Computed values

trigonal tellurium in P3121, substitutional Cl dopant (Cl_Te); HSE06 (remark: this method missed its lab check); highest stable charge 1 e; lowest stable charge -1 e
ordered In0.125Al0.875N in Cm, S atom occupying a N lattice site (S_N), alloy with ordered site occupancy, 2a crystallographic site with 4 adjacent aluminum atoms, 1.94 Å away on average; r2SCAN with HSE06 band edges (remark: a further charge may be stable; this method missed its lab check); highest stable charge 1 e; lowest stable charge 0.00 e
YAG (Y3Al5O12) in Ia-3d, Hf on Y's site; DD-RSH-CAM (remark: a lower state may be missing; a further charge may be stable; this method missed its lab check); highest stable charge 1 e
α-antimony telluride, interstitial Mg atom (Mg_i); r2SCAN+rVV10 with HSE06 band edges (remark: a further charge may be stable; a lower state may be missing; this method missed its lab check); highest stable charge 2 e; lowest stable charge 0.00 e
polar orthorhombic hafnium oxide in Pca21, Sr atom occupying a Hf lattice site (Sr_Hf); r2SCAN with HSE06 band edges (remark: a charge may not be stable; a further charge may be stable); highest stable charge 2 e
wurtzite AlN in P63mc, Mg on Al's site; DD-RSH-CAM (remark: a further charge may be stable; this method missed its lab check); highest stable charge 0.00 e; lowest stable charge -1 e
rutile titanium dioxide, Ag atom occupying a Ti lattice site (Ag_Ti); DD-RSH-CAM; highest stable charge 1 e; lowest stable charge -3 e
w-indium nitride, interstitial Ti atom (Ti_i); DD-RSH-CAM (remark: a lower state may be missing; a further charge may be stable; this method missed its lab check); highest stable charge 4 e; lowest stable charge 0.00 e
As2Se3 in C2/m, interstitial Na; DD-RSH-CAM (remark: a lower state may be missing; this method missed its lab check); highest stable charge 1 e; lowest stable charge 0.00 e
c-boron nitride, interstitial Si atom (Si_i); DD-RSH-CAM (remark: a lower state may be missing; this method missed its lab check); highest stable charge 4 e
beta-Si3N4 in P63/m, Ce on Si's site; r2SCAN with HSE06 band edges (remark: the carriers may be the host's own; a charge may not be stable; a further charge may be stable; not checked against measurements); highest stable charge 1 e
cubic indium arsenide in F-43m, Pt atom occupying an In lattice site (Pt_In); HSE06 (remark: this method missed its lab check); highest stable charge 1 e; lowest stable charge 0.00 e
α-As2Te3 in C2/m, I on Te's site, on the 4i site with 3 As neighbours at a mean 2.82 Å; HSE06 (remark: a lower state may be missing; this method missed its lab check); highest stable charge 1 e; lowest stable charge -1 e
MgO in Fm-3m, Sr on Mg's site; DD-RSH-CAM (remark: a further charge may be stable); highest stable charge 1 e; lowest stable charge 0.00 e
α-GeTe in R3m, interstitial Ru; DD-RSH-CAM (remark: a lower state may be missing; a further charge may be stable; this method missed its lab check); highest stable charge 0.00 e
3C-silicon carbide in F-43m, La atom occupying a C lattice site (La_C); HSE06 (remark: a charge may not be stable; not checked against measurements); highest stable charge 5 e
sinoite (disilicon dinitride oxide), W atom occupying a Si lattice site (W_Si); r2SCAN with HSE06 band edges; highest stable charge 2 e; lowest stable charge -3 e
ordered Ge0.25Si0.75 in P-4m2, interstitial Al atom (Al_i), ordered phase of the alloy; DD-RSH-CAM (remark: a further charge may be stable; a lower state may be missing; this method missed its lab check); highest stable charge 1 e; lowest stable charge 0.00 e
bixbyite indium oxide, interstitial Zn atom (Zn_i); HSE06 (remark: a further charge may be stable; a lower state may be missing; this method missed its lab check); highest stable charge 2 e; lowest stable charge 0.00 e
hexagonal lanthanum oxide, H atom occupying an O lattice site (H_O), at the 1a Wyckoff position with 6 La + 6 O neighbours, average distance 2.94 Å; HSE06 (remark: a lower state may be missing; a further charge may be stable; this method missed its lab check); highest stable charge 1 e
cubic BAs in F-43m, interstitial Si; DD-RSH-CAM (remark: a lower state may be missing; this method missed its lab check); highest stable charge 2 e; lowest stable charge -1 e
CaF2 (calcium fluoride) in Fm-3m, Si atom occupying a F lattice site (Si_F); HSE06; highest stable charge 5 e; lowest stable charge -3 e
zinc-blende AlP in F-43m, interstitial Mo; r2SCAN with HSE06 band edges (remark: a lower state may be missing; a charge may not be stable); highest stable charge 3 e
B-tantalum pentoxide in C2/c, Cl atom occupying an O lattice site (Cl_O), 4e Wyckoff site, 2 Ta neighbours, mean distance 1.91 Å; HSE06 (remark: a further charge may be stable; this method missed its lab check); highest stable charge 1 e; lowest stable charge 0.00 e